DFT results

We ran DFT-r2SCAN on Al3B2P3Sb2 (R3m) (remark: doubtful: the result may have an error that comes from the set-up or the analysis) and found that its mean distance from the Sb site to its first shell of neighbours is 2.387 Å. We ran DFT-r2SCAN on beta-antimony tetroxide (C2/c, no. 15) and found that its mean distance from the Sb site to its first shell of neighbours is 2.040 Å. When ZrTiSb2O (C2/m) is calculated with DFT-r2SCAN, the mean distance from the Sb site to its first shell of neighbours is 2.918 Å. We ran DFT-r2SCAN on InB3Sb4 (Cm) and found that its mean distance from the Sb site to its first shell of neighbours is 2.329 Å. When monoclinic BaSb (C2/m, no. 12) is calculated with DFT-PBEsol, the mean distance from the Sb site to its first shell of neighbours is 2.861 Å.